Simulation summary

Crystal; Space group; Method; Density of states within about 0.2 eV of the Fermi energy [states/eV per atom]
LaIrSn2; Cmcm; TM; 0.471